According to r2SCAN, ZnCr2Se2S2 (F-43m, no. 216) has a bulk modulus divided by modulus of rigidity of 2.08, a longitudinal sound velocity v_L of 5.38 km s⁻¹, a sound velocity v_T (shear mode) of 2.91 km s⁻¹, a mean sound velocity v_m of 3.25 km s⁻¹, a Debye temperature θ_D of 361 K and a κ_L,min of 0.87 W/(m K).
According to HSE06, C14H22Cl4N2NiO10 (P-1, no. 2) has a calculated smallest direct band-gap energy E_g,dir of 4.93 eV.
At the r2SCAN level, CoMnS4 (P21/c, no. 14) shows a closest S–S contact distance of 2.08 angstrom, a NN Co–S separation of 2.37 angstrom and a NN Mn–S separation of 2.52 angstrom.
At the r2SCAN level, Cu4NiSe4 (I-42m, no. 121) shows a worst-axis resistivity scaling figure of merit ρ_0 × λ of 35.0 ×10⁻¹⁶ Ω m².
At the r2SCAN+U level, LiPuO3 (Pnma, no. 62) shows a Pu 6d PDOS per atom integrated over occupied states of 1.5, a centroid of the occupied Pu 6d PDOS (E_VBM = 0) of -3.88 eV, a Pu 5f PDOS per atom integrated over occupied states of 4.6, a centroid of the occupied Pu 5f PDOS (E_VBM = 0) of -2.21 eV, an O 2p PDOS per atom integrated over occupied states of 4.7 and a centroid of the occupied O 2p PDOS (E_VBM = 0) of -2.89 eV.
According to r2SCAN, Sc4Ru2PtIn (R-3m, no. 166) has a worst-axis resistivity scaling figure of merit ρ_0 × λ of 24.3 ×10⁻¹⁶ Ω m².
At the r2SCAN level, Ba2Sr6Ag (Fm-3m) shows a volume dependence of the magnetic moment, ∂ln m/∂ln V of 0.06 and a bulk modulus B of 12.5 GPa.
At the r2SCAN+rVV10 level, MgICl (C2/m, no. 12) shows a mean Bader charge on magnesium atoms of 1.71 e, a mean Bader charge on iodine atoms of -0.81 e and a mean Bader charge on chlorine atoms of -0.90 e.
According to r2SCAN+U shifted to the HSE06 gap, Li4MnSi2O7 (Cc, no. 9) has a refractive index in the long-wavelength limit of 1.63, a high-frequency dielectric constant of 2.66, a n at 589 nm of 1.65, a double refraction at long wavelengths of 0.013, a birefringence at a wavelength of 589 nm of 0.013 and an Abbe value of 62.
At the r2SCAN level, CrPdAl2 (P4/mmm, no. 123) shows a Cr 3d PDOS per atom integrated over occupied states of 5.2, an occupied Cr 3d band center relative to the Fermi level of -2.32 eV, a Pd 4d PDOS per atom integrated over occupied states of 9.3, an occupied Pd 4d band center relative to the Fermi level of -4.10 eV, an Al 3p PDOS per atom integrated over occupied states of 2.2 and an occupied Al 3p band center relative to the Fermi level of -3.99 eV.
At the r2SCAN+rVV10 level, PbO (Pmn21, no. 31) shows a pressure coefficient of the band gap dE_g/dP of -66.9 meV/GPa, a calculated volumetric deformation potential of the energy gap of 1.66 eV, a calculated direct-gap volume deformation potential a_V of 3.19 eV and a bulk modulus B of 24.8 GPa. In experiments on PbO (massicot, Pbcm), the bulk modulus is 22.7 GPa (single crystal, isothermal, single-crystal XRD compression).
At the r2SCAN level, Sr2BiRhO6 (C2/m) shows a modulus of rigidity (G) of 38.6 GPa, a tensile modulus of 106 GPa, a lateral contraction ratio ν of 0.37, a density ρ of 7.18 g/cm³, a bulk modulus B of 138 GPa and a universal anisotropy index A^U of 3.0.